Simulation summary

r²SCAN gives ThCr2Si2-type Co2BaAs2 (I4/mmm, tetragonal) a crystal density of 6.81 g/cm³, an E_coh of 4.08 eV atom⁻¹ and a DOS(E_F) of 0.594 per eV per atom.
r2SCAN+rVV10 gives WScI6 (Fm-3m, cubic) a crystal density of 4.60 g/cm³, a decomposition energy (negative if stable) of 416 meV/atom and an E_coh of 3.06 eV atom⁻¹.
r²SCAN gives TiScGe (I4/mmm, tetragonal) (spin polarization neglected) a crystal density of 4.94 g/cm³, an E_coh of 4.94 eV atom⁻¹ and a DOS(E_F) of 1.18 per eV per atom.
When BiKGeS4 (monoclinic) is measured, the density is 4.045 g/cm³ (calculated from X-ray cell). r2SCAN+rVV10 predicts that BiKGeS4 (P21/c, monoclinic) has a crystal density of 4.12 g/cm³, a decomposition energy (negative if stable) of -12 meV/atom and an E_coh of 3.59 eV atom⁻¹.
r²SCAN predicts that Li6AsF3 (P4/nmm, tetragonal) has a crystal density of 2.40 g/cm³, a decomposition energy (negative if stable) of 117 meV/atom and an E_coh of 3.61 eV atom⁻¹.
r2SCAN+U gives RuNiLaNaO6 (P21, monoclinic) a crystal density of 5.97 g/cm³ and a DOS(E_F) of 0.20 per eV per atom.
r²SCAN gives AcTaO4 (Cmc21) a crystal density of 9.18 g/cm³, a decomposition energy (negative if stable) of -86 meV/atom and an E_coh of 7.34 eV atom⁻¹.
GGA-PBE predicts that La2PoI2 (P-3m1) has a crystal density of 5.63 g/cm³, an E_coh of 4.06 eV atom⁻¹ and a DOS(E_F) of 0.65 per eV per atom.